Calculated properties

LaNiSb in P63mc by r²SCAN -> interband ε2 (0.5 eV) 3.6, interband ε2 (0.75 eV) 28, interband ε2 (1 eV) 23, interband ε2 (1.25 eV) 19, interband ε2 (1.5 eV) 17, interband ε2 (2 eV) 14
Ti2Pt3Cu2 in C2/m by r²SCAN -> plasma frequency 3.74 eV, rms Fermi velocity 3.92 ×10⁵ m/s, resistivity times mean free path 15.3 ×10⁻¹⁶ Ω m², lowest plasma frequency 3.34 eV, highest plasma frequency 4.06 eV, resistivity times mean free path along best axis 13.2 ×10⁻¹⁶ Ω m²
CaBr2·H2O in Pnma by r²SCAN+rVV10 -> hole mass (along a) 1.0 m_e, hole mass (along b) 3.0 m_e, hole mass (along c) 5.6 m_e
YCoZn2 in Cmcm by r²SCAN (remark: metallic, and in good metals electrons carry most of the heat) -> bulk over shear modulus 2.12, longitudinal sound speed 4.33 km/s, transverse sound speed 2.33 km/s, mean sound speed 2.60 km/s, Debye temperature 301 K, minimum lattice thermal conductivity 0.75 W/(m K)
AgBiOTe in P4/nmm by r²SCAN -> electron mass (in the ab plane) 0.13 m_e, electron mass (along c) 5.1 m_e
Ca2GaBiP in P21/m by HSE -> computed band gap 0.0 eV
Fr3Ag2F9 in P-3m1 by r²SCAN -> distance to the next valence band of its spin 0.00 eV
BaPd5P2 in Immm by r²SCAN -> nearest neighbours (Pd–P) 2.31 Å, nearest neighbours (Ba–P) 3.36 Å
Ta2Pd9Al in P4/mmm by r²SCAN -> unscreened plasma energy of free electrons 2.59 eV, least unscreened plasma energy over polarisations 2.04 eV, lowest plasmon 21.21 eV, sunlight absorbed by an opaque piece 42 %, daylight through a 10 nm film 10 %, width of hyperbolic range 0.00 eV
C12H7Cl4NO2S in P-1 by r²SCAN+rVV10 -> formation energy -0.2 eV/atom
BaBi2Ta2O9 in I4/mmm by HSE -> computed least direct gap 3.89 eV, computed band gap with spin-orbit coupling 3.06 eV, computed least direct gap with spin-orbit coupling 3.34 eV
Cs2NaInCl6 in Fm-3m by r²SCAN+rVV10 shifted to the HSE06 gap -> onset of direct absorption at 10 per μm 5.77 eV, direct absorption at 589 nm 0.00 per μm, efficiency of an ideal solar cell 0.5 μm thick by direct absorption 0.0 %
AuScO3 in Cmmm by r²SCAN -> electron density of states mass 4.7 m_e, effective density of conduction states at 300 K 2.6e+20 per cm³, distance to the next conduction band 1.97 eV, hole mass 2.2 m_e, hole density of states mass 3.0 m_e, effective density of valence states at 300 K 1.3e+20 per cm³
SrMoO3(HAsO4)·H2O in C2/c by r²SCAN -> mean Bader charge (Sr) 1.72 e, mean Bader charge (Mo) 2.78 e, mean Bader charge (H) 0.62 e, mean Bader charge (As) 2.81 e, mean Bader charge (O) -1.15 e
La4IrZn in F-43m by r²SCAN -> plasma frequency 1.51 eV, rms Fermi velocity 1.88 ×10⁵ m/s, resistivity times mean free path 43.4 ×10⁻¹⁶ Ω m²
Tm2In in P63/mmc by r²SCAN -> reflectance (450 nm) 44 %, reflectance (550 nm) 48 %, reflectance (633 nm) 56 %, reflectance (650 nm) 57 %
NiNb3(PO4)6 in P1 by r²SCAN+U -> field gradient Vzz (Ni) -10.9 ×10²¹ V/m², field gradient's asymmetry (Ni) 0.19, quadrupole coupling size (Ni) 42.6 MHz, highest NQR line (Ni) 21.4 MHz
NiPdTe3 in Cmc21 by r²SCAN -> states at Fermi level with spin-orbit coupling 0.54 per eV per atom
MoRuGe in P-6m2 by r²SCAN -> bulk modulus 251 GPa
MgZr3Zn2 in P4/mmm by r²SCAN -> absorption of a small sphere in water (400 to 700 nm) 13 μm²/μm³, absorption of a small sphere in water (700 to 1350 nm) 4.3 μm²/μm³
K2HBr in Pnma by r²SCAN+rVV10 -> volume 29 Å³/atom
HfPd2Pt in I4/mmm by r²SCAN -> interband ε2 (3 eV) 18, interband ε2 (5 eV) 12
LaIrCuGa2 in P4/nmm by r²SCAN -> permittivity at 633 nm (ε1) -3.1, permittivity at 633 nm (ε2) 19
MoNi3 in Pmmn by r²SCAN -> permittivity at 633 nm (ε1) 6.3, permittivity at 633 nm (ε2) 47